First-principles data

(0001) surface of α-quartz (SiO2) with 9.7 geminal silanol groups per nm², N atom (in a molecule with no bond to the surface; bonded to 2 H and 2 C; donating 2 H bonds to O) of intact adsorbed HNMe2, coverage 0.70 per nm² | r2SCAN+rVV10 | distance from N to its nearest bonded H neighbour: 1.03 Å | distance from N to its farthest bonded H neighbor: 1.18 Å | N-C bond distance: 1.47 Å | H···O length of the shortest donated hydrogen bond: 1.31 Å | z coordinate relative to the highest non-hydrogen atom of the slab without adsorbate: 1.8 Å
amorphous Si3N4 with 4.3 NH2 and 4.3 NH per nm², surface N atom (bonded to 3 H and Si; donating an H bond to N; 0.8 Å below the adsorbate-free surface's top heavy atom) beside intact adsorbed SiCl4, coverage 0.86 per nm² | r2SCAN+rVV10 (remark: one small patch, and a learned potential made the glass; the surface is metastable, as it has a lower form; a bond of the surface opens) | distance from N to its nearest bonded H neighbour: 1.01 Å | distance from N to its farthest bonded H neighbor: 1.08 Å | N-Si bond distance: 1.84 Å | H···N hydrogen-bond length (as donor): 1.67 Å